θ-alumina, vacancy-magnesium pair (Va(Al)–Mg(Al)) | HSE (remark: Mg_Al–v_Al can rearrange into a lower defect) | total magnetic moment in charge state -2 2 μ_B